Crystal & Space group & Functional & Remark & Result \\
\hline
Pm-3m LaZn(111) on Fd-3m C(111), fit 3 & - & r²SCAN+rVV10 with HSE06 band edges & this method failed a lab check: a barrier's change between two metals on one substrate & electron barrier 3.90 eV; hole barrier 1.40 eV \\
Fddd TiSi2(111) on Fm-3m BaO(100) & - & r²SCAN+rVV10 with HSE06 band edges & this method failed a lab check: a barrier's change between two metals on one substrate & electron barrier 0.448 eV; hole barrier 2.78 eV \\
1L-PtO2/1L-PtSe2 & - & HSE06 with r²SCAN's spin-orbit shift & - & calculated lower sheet's gap 1.74 eV; calculated upper sheet's gap 3.43 eV \\
hexagonal BN (0001) with an AuSn4 (010) overlayer, coincidence cell 2 & - & r²SCAN+rVV10 & this method failed a lab check: work of separation & work of separation 0.384 J/m² \\
AlN (10-10) with a TiB2 (0001) overlayer, coincidence cell 3 & - & r²SCAN+rVV10 & - & shortest distance across 2.06 Å; interface dipole 1.33 eV \\
P42/mnm MgF2(100) on Fm-3m CeO2(110) & - & r²SCAN+rVV10 with HSE06 band edges & - & valence offset (film less substrate) -3.65 eV; conduction offset (film less substrate) 2.50 eV \\
Bi2Cd2O7 & Fd-3m & DFT (r2SCAN) & - & bulk modulus 133 GPa \\
junction between In0.5Ga0.5As0.0625Sb0.9375 and In0.0625Al0.9375As0.25Sb0.75, (001) orientation, at the in-plane lattice constant of In0.125Al0.875Sb & - & HSE06 with spin–orbit coupling & - & electron barrier from the first layer into the second 0.538 eV; hole barrier from the first layer into the second 0.468 eV; calculated first layer's gap 0.239 eV; calculated second layer's gap 1.25 eV \\
P4/nmm LiOH(001) on I4/mmm Sr4As2O(001) & - & r²SCAN+rVV10 & - & work of separation 0.828 J/m²; shortest distance across 2.34 Å; interface dipole -1.86 eV \\
Ta6C5 & P3_112 & DFT (r2SCAN) & - & density 14.43 g/cm³; energy above competing phases -12 meV/atom; cohesive energy 8.52 eV/atom; states at Fermi level 0.25 per eV per atom \\
Ru (10-10)/AlN (10-10), coincidence cell 2 & - & r²SCAN+rVV10 with HSE06 band edges & this method failed a lab check: a barrier's change between two metals on one substrate & electron barrier 3.10 eV; hole barrier 2.54 eV \\
junction between β-Al0.25In0.25Ga1.5O3 and β-(AlxGa1−x)2O3 (x = 0.125), (010) orientation, at the in-plane lattice constant of β-Ga2O3 & - & a dielectric-dependent hybrid with spin–orbit coupling & this method failed a lab check: barrier for holes & hole barrier from the first layer into the second -0.00999 eV \\
WC in contact with CdSe (0001) & - & DFT (r2SCAN) & - & interface energy 1.94 J/m² \\
rhombohedral GeTe (11-20) with a MgF2 (110) overlayer & - & r²SCAN+rVV10 & - & work of separation 0.243 J/m²; shortest distance across 2.68 Å; interface dipole 0.144 eV \\
I4/mmm Sr4As2O(101) on P-62m CaAgAs(10-10) & - & r²SCAN+rVV10 with HSE06 band edges & - & valence offset (film less substrate) -0.895 eV \\
CuCrO2 (01-12) covered by ZnSe (110) & - & r²SCAN+rVV10 with HSE06 band edges & - & valence offset (film less substrate) 0.0319 eV; conduction offset (film less substrate) -0.887 eV \\